Q: What does r2SCAN+rVV10 give for a neutral Ge atom on Si's site in biaxially strained (+3.0%) clean Si(001)-(2×1) (in-plane supercell area 2.51 nm²) (remark: this method missed its lab check)?
A: The layer-9-to-top-layer segregation energy, negative values favour segregation is -0.29 eV, the E_seg, 9th → 2nd layer (negative if favorable) is -0.01 eV, the E_seg, 9th → 3rd layer, between dimer rows (negative if favorable) is -0.05 eV, the segregation energy from layer 9 to layer 3 (beneath a dimer row), negative if favorable is 0.05 eV, the E_seg, 9th → 4th layer, between dimer rows (negative if favorable) is -0.04 eV and the fourth-layer segregation energy under a dimer row, referenced to the ninth layer, negative if favourable is 0.02 eV.

Q: What does HSE06-D3(BJ)//r2SCAN+rVV10 give for a neutral C atom on Si's site in Cl-covered Si(001)-2×1 (2.36 nm² cell) (remark: r2SCAN+rVV10 missed its lab check)?
A: The layer-9-to-top-layer segregation energy, negative values favour segregation is 0.77 eV, the E_seg, 9th → 2nd layer (negative if favorable) is -0.53 eV, the E_seg, 9th → 3rd layer, between dimer rows (negative if favorable) is 0.41 eV, the segregation energy from layer 9 to layer 3 (beneath a dimer row), negative if favorable is -0.49 eV, the E_seg, 9th → 4th layer, between dimer rows (negative if favorable) is 0.28 eV and the fourth-layer segregation energy under a dimer row, referenced to the ninth layer, negative if favourable is -0.44 eV.

Q: What does rev-vdW-DF2//r2SCAN+rVV10 give for a neutral Sn atom on Si's site in hydrogen-covered Si(001) (2×1 reconstruction, lateral strain −1.5%) (A_cell = 2.29 nm²) (remark: r2SCAN+rVV10 missed its lab check)?
A: The segregation energy from the ninth atomic layer to the top atomic layer (negative if favourable) is -0.23 eV, the segregation energy from the ninth atomic layer to the second atomic layer (negative if favourable) is -0.19 eV, the segregation energy from the ninth atomic layer to the third atomic layer (between the dimer rows) (negative if favourable) is -0.25 eV, the segregation energy from the ninth atomic layer to the third atomic layer (under a dimer row) (negative if favourable) is 0.03 eV, the segregation energy from the ninth atomic layer to the fourth atomic layer (between the dimer rows) (negative if favourable) is -0.21 eV and the segregation energy from the ninth atomic layer to the fourth atomic layer (under a dimer row) (negative if favourable) is 0.13 eV.